Calculations on Cu_i in amorphous GeS2 (charge +1, mean over cells) with DD-PBE0 on r²SCAN geometries (remark: not checked against measurements; a learned potential made the glass; the guest binds to a flaw of the glass in some cells) yield an activation barrier for moving 10 Å from the ground-state site of 0.74 eV.